DFT results

| crystal | space group | system | functional | result |
|---|---|---|---|---|
| NiSe2 | C2/m | +3.6% biaxial strain in the (001) plane | BLYP | DOS near EF (about ±0.2 eV) 0.560 states/eV per atom |
| Hf4IrNi3 | R-3m | - | DFT-r2SCAN | DOS near EF (about ±0.2 eV) 0.867 states/eV per atom |
| TaW₄Cr₄ | I4/mmm, No. 139 | - | r2SCAN+rVV10 | DOS near EF (about ±0.2 eV) 0.492 states/eV per atom |
| Ni₃PtCu | R3m, No. 160 | external pressure of 2.5 GPa | DFT-r2SCAN | DOS near EF (about ±0.2 eV) 0.875 states/eV per atom; DOS spin polarization near EF -64.53 %; maximum local spin moment 0.870 μ_B |
| Ti2V4Pd3 | Fmm2 | +3% shear strain between [010] and [001] | r2SCAN+SOC | DOS near EF (about ±0.2 eV) 1.266 states/eV per atom |
| BaMn₂PSb | I4mm, No. 107 | using the BaMn₂PAs cell parameters | DFT-HSE06 | DOS near EF (about ±0.2 eV) 0.317 states/eV per atom; DOS spin polarization near EF -23.92 %; maximum local spin moment 2.572 μ_B |
| Ti₃Sn | Pm3̄m, No. 221 | -1.2% equibiaxial strain in (110) | MS-B86bl | DOS near EF (about ±0.2 eV) 1.285 states/eV per atom; total energy per atom referenced to zero strain 4.510 meV/atom; mean biaxial stress (tension positive) -2.910 GPa |
| V₃Fe₂Pt | P3m1, No. 156 | using the Mn₃Fe₂Pt cell parameters | DFT-r2SCAN | DOS near EF (about ±0.2 eV) 1.210 states/eV per atom |